Computed values

Ga2Ca5Si (I4/mcm, #140) | r2SCAN meta-GGA | formation energy -0.4 eV/atom
ScLiCs2At6 (Fm-3m, #225) | r2SCAN+rVV10 | mean electron effective mass 2.30 m_e
Sc4P2SeS (I-4m2) | r2SCAN meta-GGA | interband ε2 (3 eV) 7.5 | interband ε2 (5 eV) 7.9
C8H4O8Pb2 (P-1, #2) | r2SCAN + spin-orbit coupling | valence spin splitting 0.00 meV | valence spin splitting coefficient α 0.00 eV Å | conduction spin splitting 0.00 meV | conduction spin splitting coefficient α 0.00 eV Å
Ta2W3Mo (Cmmm) | r2SCAN meta-GGA | resistivity times mean free path along worst axis 10.6 ×10⁻¹⁶ Ω m²
YI3O9 (P2_1/c, #14) | r2SCAN meta-GGA | formation energy -1.1 eV/atom
N2H8NaGaF6 (Fm-3m, #225) | r2SCAN meta-GGA | mean electron effective mass 0.55 m_e
MnNi5Se (P4/mmm) | r2SCAN meta-GGA | nearest neighbours (Ni–Se) 2.40 Å | nearest neighbours (Mn–Ni) 2.52 Å | nearest neighbours (Ni–Ni) 2.52 Å
RhRu4Ta5 (P4/mmm, #123) | r2SCAN meta-GGA | interband ε2 (0.5 eV) 68 | interband ε2 (0.75 eV) 71 | interband ε2 (1 eV) 30 | interband ε2 (1.25 eV) 24 | interband ε2 (1.5 eV) 22 | interband ε2 (2 eV) 24
Y2Ag2USe6 (P-1) | HSE06 hybrid DFT | theoretical least direct gap 2.22 eV
NaK3Cs4Br8 (R-3m, #166) | r2SCAN + spin-orbit coupling | valence spin splitting 0.00 meV | valence spin splitting coefficient α 0.00 eV Å | conduction spin splitting 0.00 meV | conduction spin splitting coefficient α 0.00 eV Å
BaCaLa (P4/nmm) | r2SCAN meta-GGA | states at the Fermi level 0.98 per eV per atom